DFT results

trigonal ScPd₂AgAl₂ (space group P3̄m1); r2SCAN; nearest neighbours (Pd–Al): 2.55 Å; nearest neighbours (Ag–Al): 2.81 Å; nearest neighbours (Sc–Ag): 2.93 Å
(S8)3(AsI3) (space group R3m); r2SCAN+rVV10; nearest neighbours (S–S): 2.05 Å; nearest neighbours (As–I): 2.59 Å
cubic Cs₂SrPbF₆ (space group Fm3̄m); r2SCAN; nearest neighbours (Sr–F): 2.38 Å; nearest neighbours (Pb–F): 2.42 Å; nearest neighbours (Cs–F): 3.39 Å
tetragonal YScAu₄ (space group P4/mmm); r2SCAN; nearest neighbours (Au–Au): 2.81 Å; nearest neighbours (Sc–Au): 2.90 Å; nearest neighbours (Y–Au): 3.00 Å